pristine W(110) compared to a-SiO2 with a surface OH density of 4.1 per nm², initial uptake of tricarbonyl(1,3-cyclohexadiene)ruthenium with no inhibitor, precursor partial pressure 10 Pa by transition-state theory on rev-vdW-DF2//r2SCAN+rVV10 (no better than guessing on published processes) (remark: this method missed its lab check on sticking probabilities; first steps on ideal surfaces, not a film's selectivity; one patch of a glass that a learned potential made; the limits are for a further step that takes 1 s or no time; the slab has a lower form; this approach missed its lab check on selectivity; uptake on SiO2 may be too low; uptake on W(110) may be too high) -> lower limit of the common logarithm of the W(110)-to-SiO2 uptake-rate ratio at 150 °C 5.1, lower limit of the common logarithm of the W(110)-to-SiO2 uptake-rate ratio at 250 °C 5.2, lower limit of the common logarithm of the W(110)-to-SiO2 uptake-rate ratio at 350 °C 5.3, upper bound of log_10(r_W(110)/r_SiO2), r = uptake rate, at 150 °C 14.5, upper bound of log_10(r_W(110)/r_SiO2), r = uptake rate, at 250 °C 14.6, upper bound of log_10(r_W(110)/r_SiO2), r = uptake rate, at 350 °C 12.9